{"formula": "CoFe2MnSi4Sr2", "sg": "C222", "xc": "r2SCAN", "remark": "doubtful: the cell isn't fully relaxed", "electronic DOS in a window of about ±0.4 eV centered on the Fermi energy [states/eV per atom]": 0.660, "spin polarization near the Fermi level [%]": -22.18, "highest Gamma-point phonon wavenumber of the calculated cell [cm⁻¹]": 347.8, "largest local spin magnetic moment μ_spin [μB]": 3.545}
{"formula": "Au2BaSeSiTe3", "sg": "P1", "case": "+1.6% axial strain along [100] at fixed cross-section", "xc": "evGW0@r2SCAN", "computed bandgap [eV]": 1.8}